Simulation summary

Compound & System & Theory & Remark & Length of the new Cl-La bond in the product [Å] \\
\hline
(0001) surface of LaF3 & ligand transfer F* + GeCl4 → Cl* + GeFCl3, which hands Cl to a top La atom (originally bonded to 9 F), 1.33 nm^2 surface supercell & r2SCAN+rVV10 & other bonds change too & 2.92 \\